Computed values

La$_{2}$NbO$_{5}$ (No. 87), neutral O vacancy (V$_\text{O}$) (next to 1 Nb), pure-element reservoirs, 32-atom supercell by N12 (remark: doubtful: it includes the strain energy of another functional's geometry) => formation enthalpy 4.50 eV
Zr$_{2}$TiSe$_{3}$Te$_{3}$ (No. 8), Se-site Bi (Bi$_\text{Se}$) (next to 3 Zr), substituted fraction x = 1/9 by r²SCAN+D3(BJ) => ΔE$_{sub}$ 2.58 eV
ZrTaIr6 (P4/mmm), neutral Zr-on-Ir antisite (site 1 of 2), 32-atom cell, from the pure elements by MS0 (remark: doubtful: it includes the strain energy of another functional's geometry) => formation enthalpy 0.86 eV
(0 0 1) VW surface (No. 227), 12.2 Å thick film by GGA-PBEsol => vacuum work function 3.87 eV
Au$_{8}$In (No. 12) by PET-MAD-S 1.6 (machine-learned potential) => volume per atom 18.2 Å³/atom
ScMn$_{2}$Al$_{4}$ (No. 139) by r²SCAN => density of electronic states g(E) within roughly 0.4 eV on either side of the Fermi level 0.492 states/eV per atom, spin polarization near E$_{F}$ -24.45 %, maximum local spin moment 3.030 Bohr magnetons
Ga$_{2}$AlPAs$_{2}$ (No. 156), Al-site Si (Si$_\text{Al}$) (next to 1 As and 3 P), substituted fraction x = 1/8 by AM05 (remark: doubtful: the k-mesh, or the interpolation on it, may be too coarse) => computed largest energy gap near the Fermi level 0.512 eV
Pd$_{2}$GeO$_{6}$, O-site As (As$_\text{O}$) (next to 2 Ge and 1 Pd) in a sheet, substituted fraction x = 1/30 by GGA-PBEsol => net magnetic moment of the simulation cell (spin only) 1 Bohr magnetons, maximum local spin moment 0.313 Bohr magnetons
Pb$_{5}$S$_{4}$Te (No. 71), neutral S vacancy (V$_\text{S}$) (site 2 of 2), pure-element reservoirs, 30-atom supercell by BLYP (remark: doubtful: it includes the strain energy of another functional's geometry) => formation enthalpy 1.93 eV
InGa3AsSb3 (Pm), Te substituting for Sb (site 2 of 3), 1 in 12 by HSE => ΔE$_{sub}$ 0.03 eV
Mg$_{2}$RuH$_{6}$ (No. 225) by PBEsol+DMFT => largest paramagnetic-state d-shell local moment at long times 0.000 Bohr magnetons, maximum equal-time d-shell moment 1.200 Bohr magnetons
Sr$_{3}$Ga$_{3}$Ge$_{2}$TaO$_{14}$ (No. 150), Ge-site In (In$_\text{Ge}$), substituted fraction x = 1/4 by r²SCAN+rVV10 => ΔE$_{sub}$ 4.33 eV
BiSb$_{7}$O$_{14}$ (No. 1) by GGA-PBEsol (remark: doubtful: the cell and its end members may not have kept one structure) => E$_{mix}$ (ref. Bi$_{4}$O$_{7}$ and Sb$_{4}$O$_{7}$, both P$\bar{1}$) -26.56 meV/atom
Li$_{6}$P$_{2}$Te$_{7}$Se (No. 6) by GGA-PBEsol => density ρ 4.011 g/cm^3, mean nearest-neighbour distance 2.489 angstrom, a-axis lattice constant 6.930 angstrom, b-axis lattice constant 8.703 angstrom, unit-cell parameter c 7.384 angstrom, conventional unit-cell parameter β 90.31 deg
Rb$_{2}$CaThSe$_{4}$ (No. 10), neutral Se vacancy (V$_\text{Se}$) (next to 1 Ca and 2 Th), 32-atom supercell by r²SCAN => mean outward displacement of first-shell atoms from the defect site -0.013 angstrom, maximum host-atom displacement Δr$_{max}$ 0.074 angstrom
(1 0 1) AgCu$_{5}$Zn$_{4}$ surface (No. 123), 8.6 Å thick film by HSE (remark: doubtful: it includes the strain energy of another functional's geometry) => γ$_{surf}$ 1.33 J m⁻²